Calculated properties

Calculations on the reaction Rh(CH2CHCHCH2)(Cp)* → Rh(CH2CHCHCH2)* + (Cp)* on Rh(111) precovered with 10.2 O per nm² (1.57 nm² cell) with harmonic transition-state theory on optB88-vdW//rev-vdW-DF2 (remark: the same calculation in rev-vdW-DF2 missed its lab check on clean surfaces' barriers; the saddle has no imaginary mode on a rigid slab; may be too fast, as any rise to the separated fragments isn't counted) yield a log10(reaction probability per collision from the gas) at 300 °C, site blocking by the layer ignored of 0.0.

With harmonic transition-state theory on optB88-vdW//rev-vdW-DF2, we obtain for (CH₃)₂NNH₂(ads) → CH₃N(CH₂)NH₂(ads) + H(ads) on Ru(0001) at a Cl precoverage of 5.9 nm⁻² (1.02 nm² cell) (remark: the same calculation in rev-vdW-DF2 missed its lab check on clean surfaces' barriers; any barrier to entering the layer is left out; may be too fast, as any rise to the separated fragments isn't counted) a log10(reaction probability per collision from the gas) at 300 °C, site blocking by the layer ignored of 0.0.